Computed values

- ZrO2(001) (monoclinic, hydroxylated, bridging OH at 7.5 nm⁻²), C atom (in C8H24N4Ta; bonded to 3 H and N; one of 8 alike) of the adsorbed product of the step O-H* + Ta(NMe2)5 → O-Ta(NMe2)4* + HNMe2, at a coverage of 0.93/nm²: PBEsol ΔSCF on r2SCAN+rVV10 geometries (remark: its lab check passed, but had no case like this; the product may have lower forms) core-level C 1s binding energy (from the vacuum level of the adsorbate-free surface, calibrated to one measured line) 290.25 eV
- hydroxylated bixbyite Y2O3(111) surface with 3.1 bridging OH groups per nm², C atom (in C2H6In; bonded to 3 H and In; C-In 2.17 Å) of the adsorbed product of the step O-H* + InMe3 → O-InMe2* + CH4, at a coverage of 0.52/nm²: PBEsol ΔSCF on r2SCAN+rVV10 geometries (remark: its lab check passed, but had no case like this; the product may have lower forms) core-level C 1s binding energy (from the vacuum level of the adsorbate-free surface, calibrated to one measured line) 287.78 eV
- pristine Ir(111), C atom (bonded to 3 H and C; one of 6 alike) of intact adsorbed W(NtBu)2(NMe2)2, at a coverage of 0.63/nm²: PBEsol ΔSCF on r2SCAN+rVV10 geometries (remark: its lab check passed, but had no case like this; a charge-transfer final state, so the main line may lie higher) core-level C 1s binding energy (from the Fermi level, calibrated to one measured line) 284.87 eV
- bare (0001)-oriented slab of hexagonal La2O3, C atom (in C2H5S; bonded to 3 H and C) of reacted EtSH (split into C2H5S (on La) and H (on O)), at a coverage of 0.83/nm²: PBEsol ΔSCF on r2SCAN+rVV10 geometries (remark: its lab check passed, but had no case like this; other products may be lower; a little less sure, as it converged slowly) core-level C 1s binding energy (from the vacuum level of the adsorbate-free surface, calibrated to one measured line) 289.44 eV
- α-cristobalite SiO2(101) with 4.9 single silanols per nm², C atom (in C12H14Y; bonded to H, 2 C and Y; one of 8 alike) of the adsorbed product of the step O-H* + Y(MeCp)3 → O-Y(MeCp)2* + MeCpH, coverage 0.61 per nm²: HSE06 ΔSCF on r2SCAN+rVV10 geometries (remark: its lab check passed, but had no case like this; the product may have lower forms) core-level C 1s binding energy (from the vacuum level of the adsorbate-free surface, calibrated to one measured line) 289.22 eV
- NH2/NH-terminated β-Si3N4(0001) with 6.0 NH2 nm⁻² and 6.0 NH nm⁻², C atom (in C5H4F3O2, which has no bond to the surface; bonded to 3 H and C) of reacted trifluoroacetylacetone (enol) (split into C5H4F3O2 (with no bond to the surface) and H (on N)), at a coverage of 0.67/nm²: PBEsol ΔSCF on r2SCAN+rVV10 geometries (remark: its lab check passed, but had no case like this; other products may be lower) core-level C 1s binding energy (from the vacuum level of the adsorbate-free surface, calibrated to one measured line) 289.09 eV
- pristine W(110), C atom (bonded to 3 H and C) of intact adsorbed BuSH, at a coverage of 0.88/nm²: r2SCAN ΔSCF on r2SCAN+rVV10 geometries (remark: its lab check passed, but had no case like this; at best metastable, as a reacted form is lower; the hole is probably overscreened in this small cell) core-level C 1s binding energy (from the Fermi level, calibrated to one measured line) 284.95 eV
- amorphous Ta2O5 with 4.7 OH per nm², C atom (in C6H17HfN2O; bonded to 3 H and N; one of 2 alike) of the adsorbed product of the step O-Hf(NEtMe)3* + H2O → O-Hf(NEtMe)2(OH)* + HNEtMe (earlier: Hf(NEtMe)4 binds at O-H and loses NEtMe as HNEtMe), coverage 0.79 per nm²: HSE06 ΔSCF on r2SCAN+rVV10 geometries (remark: its lab check passed, but had no case like this; one small patch, and a learned potential made the glass; the surface is metastable, as it has a lower form; the product may have lower forms) core-level C 1s binding energy (from the vacuum level of the adsorbate-free surface, calibrated to one measured line) 290.08 eV
- (2×2)-O/Ru(0001) (0.25 ML, hcp hollow), C atom (bonded to 3 H and C; one of 12 alike) of intact adsorbed Hf(OtBu)4, at a coverage of 0.57/nm²: PBEsol ΔSCF on r2SCAN+rVV10 geometries (remark: its lab check passed, but had no case like this; a bond of the surface opens) core-level C 1s binding energy (from the Fermi level, calibrated to one measured line) 284.63 eV
- amorphous Al2O3 with 7.2 OH groups/nm², C atom (in C8H25N4Zr; bonded to 3 H and N; one of 8 alike) of reacted Zr(NMe2)4 (turned into C8H25N4Zr (with H from the slab, on O)), at a coverage of 0.45/nm²: HSE06 ΔSCF on r2SCAN+rVV10 geometries (remark: its lab check passed, but had no case like this; one small patch, and a learned potential made the glass; the surface is metastable, as it has a lower form; other products may be lower) core-level C 1s binding energy (from the vacuum level of the adsorbate-free surface, calibrated to one measured line) 290.35 eV
- bare diamond(100), with symmetric dimers (2×1), C atom (bonded to H, N and C, and to C of the surface) of intact adsorbed pyridine, coverage 0.99 per nm²: r2SCAN ΔSCF on r2SCAN+rVV10 geometries core-level C 1s binding energy (from the vacuum level of the adsorbate-free surface, calibrated to one measured line) 290.93 eV, core-level C 1s binding-energy shift (relative to the substrate's own line) -0.02 eV, initial-state part of the C 1s shift (relative to the substrate's own line) -0.50 eV, final-state (screening) part of the C 1s shift (relative to the substrate's own line) 0.48 eV
- bare C54-phase TiSi2(001), C atom (in C3H8N; bonded to 2 H, N and C) of reacted Ti(NEtMe)4 (split into C9H24N3Ti (on Si and Ti) and C3H8N (on Ti)), at a coverage of 0.64/nm²: r2SCAN ΔSCF on r2SCAN+rVV10 geometries (remark: its lab check passed, but had no case like this; the thin slab distorts; the surface is metastable, as it has a lower form; other products may be lower) core-level C 1s binding energy (from the Fermi level, calibrated to one measured line) 285.50 eV
- a-Si2N2O whose surface holds 1.7 NH2, 3.4 OH and 3.4 NH per nm², C atom (bonded to 3 H and In; one of 3 alike) of intact adsorbed InMe3, at a coverage of 0.85/nm²: PBEsol ΔSCF on r2SCAN+rVV10 geometries (remark: its lab check passed, but had no case like this; one small patch, and a learned potential made the glass; the surface is metastable, as it has a lower form) core-level C 1s binding energy (from the vacuum level of the adsorbate-free surface, calibrated to one measured line) 288.25 eV
- hydroxylated wurtzite ZnO(10-10) with 3.0 terminal OH, 3.0 bridging OH and 3.0 H2O per nm², C atom (in C2H3O2; bonded to 2 O and C) of reacted acetic acid (split into C2H3O2 (on Zn) and H (on O)), at a coverage of 0.75/nm²: r2SCAN ΔSCF on r2SCAN+rVV10 geometries (remark: other products may be lower; less sure, as electrons probably drifted into a level that the hole pulls down) core-level C 1s binding energy (from the vacuum level of the adsorbate-free surface, calibrated to one measured line) 293.22 eV
- pristine Cu(111), C atom (in C5O5W; bonded to O and W, and to Cu of the surface; one of 2 alike) of the adsorbed product of the step W(CO)6 → W(CO)5* + CO*, at a coverage of 1.14/nm²: RPBE ΔSCF on r2SCAN+rVV10 geometries (remark: its lab check passed, but had no case like this; the product may have lower forms) core-level C 1s binding energy (from the Fermi level, calibrated to one measured line) 285.82 eV
- bare Ge(100), with buckled dimers (p(2×2)), C atom (in C4H12NSi; bonded to 2 H, N and C; one of 2 alike) of the adsorbed product of the step SiH2(NEt2)2 → SiH2(NEt2)* + NEt2*, coverage 0.78 per nm²: HSE06 ΔSCF on r2SCAN+rVV10 geometries (remark: its lab check passed, but had no case like this; the product may have lower forms) core-level C 1s binding energy (from the vacuum level of the adsorbate-free surface, calibrated to one measured line) 290.26 eV